GGA-PBEsol gives ordered Ga$_{0.625}$In$_{0.375}$N [P3m1, trigonal] (remark: without LO-TO splitting) an ω$_{max}$(Γ) of 706 cm⁻¹.
MACE-MPA-0 (machine-learned potential) gives NbAg$_{2}$Au [I4/mmm, tetragonal] (remark: doubtful: it relaxed to a cell whose proportions differ from the given one's by over 8%) a volume of 17.9 Å3/atom.
HSE06+D3(BJ) predicts that BiInSb2S6 [Cm] (at 2 GPa) has a theoretical band gap E$_{g}$ of 1.17 eV.
TPSS gives Ca$_{2}$MgPAs [Cmc2$_{1}$, orthorhombic] (remark: doubtful: it includes the strain energy of another functional's geometry) a formation energy of -1.16 eV atom⁻¹.